First-principles data

We ran GGA-PBEsol on InGaAlP3 (P3m1) and found that its electron effective mass is 0.11 mₑ.

We ran SCAN on Hf2MoWO10 (Cm) (remark: doubtful) and found that its electron effective mass is 1.22 mₑ.

We ran LDA on Cd4S2TeSe (I-42m) and found that its electron effective mass is 0.07 mₑ.

When a sheet of H2NiO2 (P-3m1) (2L) is calculated with LDA, the electron effective mass is 1.71 mₑ.

When YInSc2N4 (Pmm2) is calculated with GGA-PBE, the electron effective mass is 0.26 mₑ.

When Zn5S2Se2Te (I-4m2) is calculated with GGA-PBE, the electron effective mass is 0.11 mₑ.

When SnSiGe2O8 (Pmmm) is calculated with GGA-PBEsol, the electron effective mass is 0.24 mₑ.

When Al2AsPO8 (I-4) is calculated with GGA-PBE, the electron effective mass is 0.70 mₑ.